EuIr4In2Ge4 (europium iridium indium germanide) (space group I-42m)
functional: r²SCAN
remark: without LO-TO splitting
highest-frequency Γ mode without LO–TO splitting: 301 cm⁻¹

EuLi2SiO4 (space group P3_121)
functional: r²SCAN
remark: without LO-TO splitting
highest-frequency Γ mode without LO–TO splitting: 948 cm⁻¹

Cu3(SeO3)2F2 (space group C2/m)
functional: r2SCAN+rVV10
remark: without LO-TO splitting
highest-frequency Γ mode without LO–TO splitting: 851 cm⁻¹

Rb6H5Cl (space group C2/m)
functional: r2SCAN+rVV10
remark: without LO-TO splitting
highest-frequency Γ mode without LO–TO splitting: 718 cm⁻¹

calcium pyrovanadate (Ca2V2O7) (space group C2/m)
functional: r²SCAN
remark: without LO-TO splitting
highest-frequency Γ mode without LO–TO splitting: 935 cm⁻¹

Ti2In2N (titanium indium nitride) (space group R-3m)
functional: r²SCAN
remark: without LO-TO splitting
highest-frequency Γ mode without LO–TO splitting: 560 cm⁻¹

Ca3GeS4 (space group Pmm2)
functional: r²SCAN
remark: without LO-TO splitting
highest-frequency Γ mode without LO–TO splitting: 282 cm⁻¹

AuPClF3 (space group Pnma)
functional: r2SCAN+rVV10
remark: without LO-TO splitting
highest-frequency Γ mode without LO–TO splitting: 937 cm⁻¹

BaYBS4 (space group P21/m)
functional: r²SCAN
remark: has imaginary modes; without LO-TO splitting
highest-frequency Γ mode without LO–TO splitting: 641 cm⁻¹

scheelite-type lanthanum arsenate
functional: r²SCAN
remark: without LO-TO splitting
highest-frequency Γ mode without LO–TO splitting: 830 cm⁻¹

CuMoF6 (copper molybdenum fluoride) (space group P-1)
functional: r2SCAN+U
remark: without LO-TO splitting
highest-frequency Γ mode without LO–TO splitting: 603 cm⁻¹

Mg3MnN3 (magnesium manganese nitride) (space group Cmcm)
functional: r²SCAN
remark: has imaginary modes; without LO-TO splitting
highest-frequency Γ mode without LO–TO splitting: 828 cm⁻¹

CsErP2O7 (space group P21/c)
functional: r²SCAN
remark: without LO-TO splitting
highest-frequency Γ mode without LO–TO splitting: 1217 cm⁻¹

Cu2VO7P (space group Cm)
functional: r²SCAN
remark: without LO-TO splitting
highest-frequency Γ mode without LO–TO splitting: 1095 cm⁻¹

MnCa2SbO6 (space group P-1)
functional: r2SCAN+U
remark: without LO-TO splitting
highest-frequency Γ mode without LO–TO splitting: 732 cm⁻¹

Gd2HfO5 (gadolinium hafnium oxide) (space group C2/c)
functional: r²SCAN
remark: without LO-TO splitting
highest-frequency Γ mode without LO–TO splitting: 713 cm⁻¹

CeScSi-type TiGdGe
functional: r²SCAN
remark: without LO-TO splitting
highest-frequency Γ mode without LO–TO splitting: 250 cm⁻¹

Tb-Ni-Al compound Tb2Ni2Al (space group Immm)
functional: r²SCAN
remark: without LO-TO splitting
highest-frequency Γ mode without LO–TO splitting: 300 cm⁻¹

TlBaVO4 (space group Pnma)
functional: r²SCAN
remark: has imaginary modes; without LO-TO splitting
highest-frequency Γ mode without LO–TO splitting: 861 cm⁻¹

SrAl2TiO6 (strontium aluminum titanium oxide) (space group C2/c)
functional: r²SCAN
remark: has imaginary modes; without LO-TO splitting
highest-frequency Γ mode without LO–TO splitting: 866 cm⁻¹

GaTi4N3 (space group P63/mmc)
functional: r²SCAN
remark: without LO-TO splitting
highest-frequency Γ mode without LO–TO splitting: 605 cm⁻¹

Zr2TlC (space group P63/mmc)
functional: r²SCAN
remark: without LO-TO splitting
highest-frequency Γ mode without LO–TO splitting: 564 cm⁻¹

copper(I) azide (CuN3) (space group I4_1/amd)
functional: r2SCAN+rVV10
remark: has imaginary modes; without LO-TO splitting
highest-frequency Γ mode without LO–TO splitting: 2138 cm⁻¹

TlTmTe2 (thallium thulium telluride) (space group R-3m)
functional: r2SCAN+rVV10
remark: without LO-TO splitting
highest-frequency Γ mode without LO–TO splitting: 142 cm⁻¹